HfTi2N2 (Immm, #71); hybrid DFT (HSE06); enthalpy of formation -1.6 eV/atom
molybdenum(VI) oxide (P4/ncc, #130); DFT (PBEsol); enthalpy of formation -2.0 eV/atom; vs experiment: MoO3 (Pnma): formation enthalpy -753.6 kJ/mol
Nb5As2P3 (P-6m2, #187); N12; calculated energy gap 0.0 eV
InGa4P5 (Imm2, #44); HSEsol; mean atomic volume 21 Å^3/atom
Hf4AgGa (I422, #97); hybrid DFT (HSE06); calculated energy gap 0.0 eV
CuAl2AsSe2 (I-4m2); DFT (r2SCAN); mean atomic volume 22 Å^3/atom
Cd7Se2Te5 (C2/m, #12); DFT (PBEsol); bulk modulus B 57 GPa
GaAl4P5 (Imm2); DD-r²SCANH; calculated energy gap 2.5 eV